| Formula | Symmetry | Theory | Result |
|---|---|---|---|
| Rb3HgCl5 | I4/mcm | r2SCAN+rVV10 | nearest-neighbour Hg–Cl distance 2.49 angstrom; nearest-neighbour Rb–Cl distance 3.16 angstrom |
| TiCaO₃ | R3̄c | r2SCAN | nearest-neighbour Ti–O distance 1.95 angstrom; nearest-neighbour Ca–O distance 2.34 angstrom |